Task: estimate the HSE06@PBE result for ordered Al₀.₇₅Ga₀.₂₅P (P4̄3m) (-1.6% biaxial strain in the (111) plane).
Answer: computed energy band gap 2.17 eV

Q: What does HSE06@PBE give for Rh2O3(II)-type In₂O₃ (+6.75% shear strain between [010] and [100])?
A: The computed energy band gap is 2.11 eV.
Measurements on unstrained In2O3 (Ia-3) find an optical gap of 3.7 eV.